We ran r2SCAN on tetragonal Nb3Sr2Li2O10 [#139] and found that its volume is 12.2 Å³ per atom. When rhombohedral Bi2TeS2 [#166] is calculated with r²SCAN+rVV10 (remark: the crystal is unstable), the energy given off on taking up O2 is 4.38 eV per molecule. We ran r2SCAN on the (10-1) monoclinic ScMn3Bi4O12 surface [#5] and found that its surface energy is 0.64 J/m². When monoclinic Sr3B2S6 [#15] is calculated with r²SCAN+rVV10, the bulk modulus is 42 GPa.